According to optB88-vdW, monoclinic ordered PtS0.5Se1.5 in C2/m, No. 12 (remark: doubtful: it relaxed to a cell whose proportions differ from the given one's by over 8%) has a formation energy of -0.40 eV per atom.
According to PET-OMat-S (machine-learned potential), chalcopyrite silver gallium selenide in I-42d, No. 122 has a bulk modulus of 50 GPa. In the lab, it shows a bulk modulus of 59.8 GPa (chalcopyrite).